First-principles data

[DFT (r2SCAN)] Rh6Fe2B (Fm-3m), (111) facet, 17.9 Å thin film: electron work function = 5.1 eV
[r²SCAN+SOC] Sn2RhIrMg4 (P-6m2), neutral rhodium on the iridium site, relative to the pure elements, supercell of 32 atoms (remark: doubtful: it includes the strain energy of another functional's geometry): E_f = -0.1 eV
[SOGGA] ZnBr2 (I-42d), (110) facet, 10.2 Å thin film: EA = 3.9 eV
[OFR2] In3AgNi2 (Cmmm), substitutional gold impurity at the silver site, 1-in-6 replacement: DOS within ~0.4 eV of EF = 0.462 states/eV per atom
[HSE06+D3(BJ)] Pt3S2Se2Te2 (Cm): DOS within ~0.4 eV of EF = 0.172 states/eV per atom
[DFT (r2SCAN)] Ni15FeMn4 (P4/mmm): formation energy from the elements = -0.2 eV atom⁻¹
[DFT (r2SCAN)] SnInY4C2 (P-6m2): DOS within ~0.4 eV of EF = 0.457 states/eV per atom
[hybrid DFT (HSE06)] Sn2GeSi11 (P1), As substituting for Sn (next to 2 Si and 2 Sn), 1 in 4: DOS within ~0.4 eV of EF = 0.169 states/eV per atom
[DFT (r2SCAN)] In3Pd2Sc3 (P-62m), substitutional aluminum impurity at the indium site, 1-in-9 replacement: DOS within ~0.4 eV of EF = 0.545 states/eV per atom
[hybrid DFT (HSE06)] Ga3InBP5 (R3m), (11-20) facet, 5.7 Å thin film (remark: doubtful: the cells may differ in a second way, such as a distortion that only some of them made, so their differences needn't come from the stated change): computed direct band gap = 0.851 eV
[hybrid DFT (HSE06)] GaCr4W (F-43m), substitutional cadmium impurity at the gallium site, 1-in-4 replacement: substitution energy = 1.6 eV
[hybrid DFT (HSE06)] LiNa4I5 (Immm), neutral iodine vacancy (site 3 of 3), calculated in a cell of 50 atoms: computed largest energy gap near the Fermi level = 3.193 eV, computed ε(lowest unoccupied) − ε(highest occupied) = 0.832 eV, total spin magnetic moment of the cell = 1 μ_B, highest spin moment of any atom = 0.010 μ_B